compound  symmetry  theory  theoretical band gap Eg [eV]
MgHgZn2Se4  No. 156  GLLB-SC  1.2